Calculated properties

We ran MACE-MPA-0 (machine-learned potential) on an As_P center in hexagonal CaAuP (space group #194) (substituted fraction x = 1/8) and found that its substitution energy is 0.09 eV.